First-principles data

With r²SCAN shifted to the HSE06 gap, we obtain for La2CdRhO6 (P21/c) a refractive index at 589 nm of 1.27.
Calculations on a sulfur-site vacancy in 1T-platinum disulfide (No. 164) with HSE06 yield a (0/1−) acceptor level above the valence band of 0.77 eV and a (0/1−) acceptor level below the conduction band of 0.46 eV.
Calculations on the 197Au Mössbauer spectrum of AgAuSe (P21) with r²SCAN+rVV10 yield a quadrupolar splitting for Au of -3.18 mm/s, an Au-site V$_{zz}$ of -28.4 ×10²¹ V/m² and a gold electric field gradient (EFG) asymmetry parameter of 0.58.
Calculations on the 193Ir Mössbauer spectrum of Zr$_3$RhIrAuZn$_3$ (No. 174) with r2SCAN yield a quadrupolar splitting for Ir of 5.65 mm/s, an Ir-site V$_{zz}$ of 36.6 ×10²¹ V/m² and an iridium electric field gradient (EFG) asymmetry parameter of 0.00.
With r²SCAN with HSE06 band edges, we obtain for substitutional aluminum on the germanium site in TiGeO$_4$ (No. 14) (under the most favorable growth conditions for the defect) a formation energy at the VBM for charge state 0 of 1.55 eV and a formation energy at the VBM for charge state -1 of 1.87 eV.
Calculations on substitutional carbon on the oxygen site in yttrium oxytungstate (No. 19) (Wyckoff position 4a (0.18, 0.64, 0.82)) with r²SCAN with HSE06 band edges yield a (3+/0) transition level above the valence band of 2.98 eV and a (3+/0) transition level below the conduction band of 2.01 eV.
With r²SCAN + spin-orbit coupling, we obtain for holes in β-GaSe (P63/mmc) a Seebeck coefficient S at T = 300 K and doping concentration 1e+21 cm⁻³ of 28 μV K⁻¹.
With r2SCAN, we obtain for Zr$_5$TiNi$_6$ (No. 12) an average volume per atom of 16.0 Å³/atom.
With r²SCAN with HSE06 band edges, we obtain for the yttrium self-interstitial in Y$_3$AlO$_6$ (No. 36) a (0/1−) acceptor level below the conduction band of 0.73 eV.
With r²SCAN + spin-orbit coupling, we obtain for Sc2FePd (P4/mmm) a magnetic anisotropy energy density of -0.90 MJ/m³ and a magnetocrystalline anisotropy (MCA) of -0.38 meV per magnetic atom.
Calculations on substitutional tin on the antimony site in schafarzikite-type zinc antimonite (under the most favorable growth conditions for the defect) with r²SCAN with HSE06 band edges yield a formation energy at the VBM for charge state +1 of 0.83 eV.
With r²SCAN shifted to the HSE06 gap, we obtain for BaSbS$_2$F (No. 129) a refractive index at 589 nm of 2.29.
With r2SCAN, we obtain for the 197Au Mössbauer spectrum of LaPdAuSn$_2$ (No. 119) a quadrupolar splitting for Au of -0.38 mm/s, an Au-site V$_{zz}$ of -3.56 ×10²¹ V/m² and a gold electric field gradient (EFG) asymmetry parameter of 0.00.
Calculations on monoclinic lanthanum vanadite with r²SCAN+U yield a C44 of 97.4 GPa, a C55 of 90.6 GPa, a C66 of 85.6 GPa, a C15 of 6.6 GPa, a C25 of -5.2 GPa and a C35 of 2.7 GPa.
With r²SCAN+rVV10, we obtain for ZnInAsSe (No. 160) an rms displacement of Zn along c at 298 K of 0.118 Å, a u$_{rms}$,⊥c(Zn, 298 K) of 0.126 Å, an rms displacement of In along c at 298 K of 0.120 Å, a u$_{rms}$,⊥c(In, 298 K) of 0.117 Å, an rms displacement of As along c at 298 K of 0.108 Å and a u$_{rms}$,⊥c(As, 298 K) of 0.112 Å.
Calculations on electrons in SiC (P63mc) with r²SCAN + spin-orbit coupling yield a Seebeck coefficient S at T = 300 K and doping concentration 1e+18 cm⁻³ of -490 μV K⁻¹, a Seebeck coefficient S at T = 300 K and doping concentration 1e+19 cm⁻³ of -295 μV K⁻¹, a Seebeck coefficient S at T = 300 K and doping concentration 1e+20 cm⁻³ of -122 μV K⁻¹ and a Seebeck coefficient S at T = 300 K and doping concentration 1e+21 cm⁻³ of -32 μV K⁻¹.
Calculations on electrons in the conduction band of margarite-2M1 (CaAl$_4$Si$_2$O$_{10}$(OH)$_2$) with r²SCAN + spin-orbit coupling yield a peak τ-scaled power factor σS²/τ at 300 K of 2.8 ×10¹⁰ W/(m K² s), a peak τ-scaled power factor σS²/τ at 600 K of 7.4 ×10¹⁰ W/(m K² s) and a peak τ-scaled power factor σS²/τ at 900 K of 13 ×10¹⁰ W/(m K² s).
Calculations on Y$_3$NiIr$_2$In$_3$ (No. 189) with r2SCAN yield an Ir-site V$_{zz}$ of 29.1 ×10²¹ V/m², an iridium electric field gradient (EFG) asymmetry parameter of 0.00, an Ir NQCC (absolute value) of 575 MHz and a highest-frequency Ir NQR line of 287 MHz.
With HSE06 + spin-orbit coupling, we obtain for holes in BaNiF6 (R-3m) a Seebeck coefficient S at T = 300 K and doping concentration 1e+18 cm⁻³ of 668 μV K⁻¹, a Seebeck coefficient S at T = 300 K and doping concentration 1e+19 cm⁻³ of 470 μV K⁻¹, a Seebeck coefficient S at T = 300 K and doping concentration 1e+20 cm⁻³ of 276 μV K⁻¹ and a Seebeck coefficient S at T = 300 K and doping concentration 1e+21 cm⁻³ of 110 μV K⁻¹.
Calculations on a neutral La vacancy in La6Mg23Sb (Fm-3m) (La-rich) with r2SCAN (remark: ends as Mg on La's site beside a vacancy of Mg) yield a formation enthalpy of 2.56 eV.
Calculations on Sc2Co3Zn (P63/mmc) with r²SCAN + spin-orbit coupling yield a magnetic anisotropy energy density of 0.14 MJ/m³, a magnetocrystalline anisotropy (MCA) of 0.025 meV per magnetic atom, an anisotropy field B$_a$ of 0.70 T, a hardness parameter κ of 0.85 and a theoretical limit of the magnetic energy product (BH)_max of 47 kJ/m³.
With r²SCAN + spin-orbit coupling, we obtain for TiV$_2$Ni (No. 99) a magnetic anisotropy energy density of -0.015 MJ/m³ and a magnetocrystalline anisotropy (MCA) of -0.0051 meV per magnetic atom.
With r²SCAN with HSE06 band edges, we obtain for a substitutional germanium dopant in diamond (carbon) (under the most favorable growth conditions for the defect) an E$_{form}$ (E$_F$ at midgap) of 6.80 eV.
With r²SCAN+U, we obtain for La2NiIrO6 (P21/c) an Ir-site V$_{zz}$ of -28.0 ×10²¹ V/m², an iridium electric field gradient (EFG) asymmetry parameter of 0.21, an Ir NQCC (absolute value) of 552 MHz and a highest-frequency Ir NQR line of 278 MHz.
With r2SCAN, we obtain for the 193Ir Mössbauer spectrum of Nb$_2$Co$_3$Ir (No. 194) a quadrupolar splitting for Ir of -0.79 mm/s, an Ir-site V$_{zz}$ of -5.09 ×10²¹ V/m² and an iridium electric field gradient (EFG) asymmetry parameter of 0.22.
Calculations on the 197Au Mössbauer spectrum of Y$_2$AuAl (No. 123) with r2SCAN yield a quadrupolar splitting for Au of -0.01 mm/s.
Calculations on the aluminum self-interstitial in Ba$_3$Al$_4$O$_9$ (No. 2) (under the most favorable growth conditions for the defect) with r²SCAN with HSE06 band edges (remark: further charges may be stable) yield an E$_{form}$ (E$_F$ at midgap) of 0.61 eV.
Calculations on electrons in the conduction band of KCuThS$_3$ (No. 63) with HSE06 + spin-orbit coupling yield a Seebeck coefficient S at T = 300 K and doping concentration 1e+21 cm⁻³ of -34 μV K⁻¹.
With r2SCAN, we obtain for Mg13Ir (C2/m) an Ir-site V$_{zz}$ of 3.32 ×10²¹ V/m², an iridium electric field gradient (EFG) asymmetry parameter of 0.68, an Ir NQCC (absolute value) of 65.5 MHz and a highest-frequency Ir NQR line of 35.1 MHz.
With r²SCAN + spin-orbit coupling, we obtain for Y$_2$MnCo$_2$ (No. 71) an Y orbital moment for magnetization along the c axis of -0.002 Bohr magnetons, a Mn orbital moment for magnetization along the c axis of 0.011 Bohr magnetons, an yttrium orbital moment m$_{orb}$ for S ∥ a of 0.004 Bohr magnetons and a manganese orbital moment m$_{orb}$ for S ∥ a of 0.005 Bohr magnetons.
With r2SCAN, we obtain for the 193Ir Mössbauer spectrum of SrTiIr$_2$Al (No. 119) a quadrupolar splitting for Ir of -3.64 mm/s, an Ir-site V$_{zz}$ of -20.9 ×10²¹ V/m² and an iridium electric field gradient (EFG) asymmetry parameter of 0.90.
Calculations on γ-barium metaphosphate (temp. 300 K) with r2SCAN yield a percentage contribution of four-phonon processes to the scattering of heat-carrying phonons of 9 and a coherences' conductivity κ$_C$ as a percentage of total lattice thermal conductivity of 20.